First-principles data

We ran r2SCAN ΔSCF on r2SCAN+rVV10 geometries on a surface Mo atom (bonded to H, 2 O and 10 Mo; 1.1 Å below the adsorbate-free surface's top heavy atom) beside reacted SiH4 (split into SiH3 (on O) and H (on Mo)) on Mo(110)-(2×1) with 0.5 ML of O in threefold hollow sites (adsorbate coverage of 0.89 per nm²) (remark: its lab check passed, but had no case like this; other products may be lower) and found that its Mo 3d5/2 BE (vs. EF, one-point calibration to experiment) is 228.17 eV, its Mo 3d5/2 binding energy shift relative to the substrate peak is 0.28 eV, its initial-state contribution to the substrate-referenced molybdenum 3d5/2 binding-energy shift is 0.39 eV and its final-state (screening) contribution to the Mo 3d5/2 binding energy shift from the substrate line is -0.11 eV.